- monoclinic hafnium dioxide, W-for-Hf substitution paired with a Hf-site vacancy, charge -3, spin 1/2, about C1 symmetry, nucleus: W with 7 O at 1.81 to 2.31 Å, part of the defect and with the most spin: PBEsol on HSE06 geometries Voronoi atomic spin population ρ 0.646 electrons
- 3C-carborundum, Al-for-Si substitution paired with a B-for-C substitution, 3C polytype, charge -1, spin 1/2, about C3v symmetry, nucleus: Si with 3 C at 1.89 to 1.91 Å and 1 B at 1.91 Å, 1.91 Å from the atom with the most spin, mean of 3 alike: DFT-HSE06 Voronoi atomic spin population ρ 0.016 electrons, local s-channel spin population (PAW-sphere projection) -0.002 electrons, p-projected spin magnetization within the atom's PAW sphere -0.002 electrons, d-orbital spin population in the atom's PAW sphere 0.010 electrons